HSE06 run on CsRbAuP (space group Amm2), germanium-for-phosphorus substitution (Ge_P) (6-fold site), substitution level 1/8 finished: computed widest DOS gap near the Fermi level EF = 0.832 eV, computed occupied-unoccupied gap = 0.832 eV, net spin magnetisation per cell = 1 μ_B, maximum atom-resolved spin moment = 0.246 μ_B
LDA run on K2LiScCl6 (space group I4/m), thallium-for-potassium substitution (Tl_K), substitution level 1/10 finished: computed widest DOS gap near the Fermi level EF = 3.713 eV, computed occupied-unoccupied gap = 3.713 eV